Calculated properties

Calculations on an H atom (neighbours Ga at 1.54 Å (which has 4 O); nearest O at 2.40 and 2.72 Å) at an O vacancy holding one H (charge -1; as H on metal; the missing O was bonded to 3 Ga; nearest metals Ga at 1.6 Å, Ga at 1.7 Å, Ga at 2.1 Å, Ga at 3.2 Å and Ga at 3.6 Å) in amorphous Ga-Zn oxide (Ga:Zn = 5:1) with LAK on r2SCAN geometries (remark: such values missed their lab check, which had only other elements; a learned potential made the glass; metals trap two of the electrons) yield a C_Q(²H) of 0.082 MHz and a η (EFG) of 0.08.